Calculations on B diffusing interstitially in Al2Cu (space group I4/mcm) with RPBE on rescaled r²SCAN geometries (remark: not checked against measurements) yield a migration barrier for diffusion along [001] (without zero-point energy) of 0.28 eV and a migration barrier for diffusion along [001] (with zero-point energy from r2SCAN) of 0.25 eV.